Computed values

## CuPt-ordered GaP0.5As0.5 [R3m, No. 160], (11-20) surface, 7.8 Å film
DFT-LDA results
remark: doubtful: it includes the strain energy of another functional's geometry
γ_surf: 0.88 J/m2